Simulation summary

## α-quartz SiO2 (P3221), S on O's site next to Zr on Si's site, net spin 0 μB at charge +2 and 1 μB at charge +1, in a metastable form at charge +1
HSE06 results
remark: it has rearranged away from the named sites; a lower electronic state was found; one vibration describes it poorly; such values missed their lab check
S (q = +2, from the q = +1 geometry): 75
energy of the effective phonon mode at charge +2, 1D configuration coordinate for the +2/+1 transition: 34 meV
S (q = +1, from the q = +2 geometry): 190
energy of the effective phonon mode at charge +1, 1D configuration coordinate for the +2/+1 transition: 18 meV